Computed values

An O atom (neighbours Ga at 1.82 Å (which has 4 O), Ga at 1.83 Å (4 O), Zn at 2.00 Å (4 O)) in InGaZnO4 (amorphous, quench rate = 3 K/ps) (defect-free, quenched sample 7) was studied in HSE06 ΔSCF on r2SCAN geometries (remark: not checked against measurements; a learned potential made the glass), where its core-level O 1s binding-energy shift (relative to its element's mean in the defect-free film) equals 0.52 eV.